Compound, Space group, System, Functional, Result
AuCaBa₂, Pmmn, -1.6% biaxial strain in the (100) plane, r2SCAN meta-GGA, "density of states within about 0.2 eV of the Fermi level 1.124 states/eV per atom; energy relative to the unstrained cell 1.801 meV/atom; mean in-plane stress, positive in tension -0.401 GPa"
VRh, Cmmm, -2% biaxial strain in the (001) plane, r2SCAN meta-GGA, "density of states within about 0.2 eV of the Fermi level 0.541 states/eV per atom; mean Fermi velocity 3.110 10⁵ m/s; energy relative to the unstrained cell 17.16 meV/atom; mean in-plane stress, positive in tension -10.28 GPa"